First-principles data

formula & space group & theory & result & measured \\
\hline
Li₃Cu₂SbO₆ & C2/c & a learned potential, at 300 K with vibrations, on a structure that the potential relaxed and DFT didn't & MLIP atomic volume at 300 K with phonon contributions 9.61 Å³ per atom & - \\
Cs₂GeI₄ & Fmm2 & r2SCAN+rVV10 & volume per atom 46 Å³ per atom & - \\
CdZn4S5 & P3m1 & r2SCAN & net magnetization 0.0 μB per atom & - \\
ZrCl₄ & P2₁/c & r2SCAN+rVV10 & ρ 2.96 g/cm³; ΔE vs. competing phases 75 meV/atom; cohesive energy (E_coh) 4.33 eV atom⁻¹ & ZrCl4 (P2/c): cohesive energy = 4.28 eV per atom (heats of formation); ZrCl4 (phase not stated): density = 2.8 g/cm³ (monoclinic) \\
Li₂Pb₂Te₃ & R3̄m & DD-r2SCANH with spin-orbit coupling & E_g^dir − E_g (DD-r2SCANH) 0.00 eV & - \\
MgZn(SeCN)₄ & P1 & r2SCAN & static relative permittivity 6 & - \\
K₇Na₃Cl₁₀ & R3̄m & r2SCAN & clamped-ion dielectric permittivity ε(∞) 2.30 & - \\
K4HfTe4 & Pnma & r2SCAN+rVV10 & E_f -1.2 eV atom⁻¹ & - \\